In2AgAu6 (100) surface [P4_2/mnm, no. 136], 4.4 Å thick film by vdW-DF-cx (remark: doubtful: it includes the strain energy of another functional's geometry) → surface energy per unit area 1.4 J/m2
ordered Cs0.5K0.5NaTe0.25Se0.75 [Pm, no. 6] by LAK (remark: doubtful: it includes the strain energy of another functional's geometry) → ΔE_mix vs. P21/m CsKNa2Te2 and P21/m CsKNa2Se2 14.26 meV atom⁻¹
NiPtCoSi6 [P3m1, no. 156], neutral platinum vacancy, 36-atom supercell, elemental reference states by DFT-PBEsol → defect formation energy 3.0 eV
Bi2La7SbN2 [I4/mmm, no. 139], neutral lanthanum vacancy (site 3 of 3), 24-atom supercell, elemental reference states by r²SCAN+D4 → defect formation energy 1.4 eV